Simulation summary

At the hybrid DFT (HSE06) level, K2CuAs (Cmcm) shows a computed electronic band gap of 1.88 eV.
According to DFT (r2SCAN), KAlAs2S5 (P1) has a computed electronic band gap of 2.26 eV.
According to DFT (r2SCAN), La3O3(O2)2 (C2/m) has a computed electronic band gap of 0.49 eV.
At the DFT (PBEsol) level, LaAc2GaN3 (P21) shows a computed electronic band gap of 0.00 eV.
According to hybrid DFT (HSE06), Pr6Dy9H4O15F11 (Cm) (remark: 4f levels left out) has a computed electronic band gap of 4.99 eV.
At the hybrid DFT (HSE06) level, BaCdSiSe4 (Ama2) shows a computed electronic band gap of 3.05 eV.
At the r2SCAN+U level, Y16Ni15AlO55F (R3m) shows a computed electronic band gap of 0.83 eV.
According to r2SCANh, In8V7O28(PO4) (Cmm2) has a computed electronic band gap of 4.49 eV.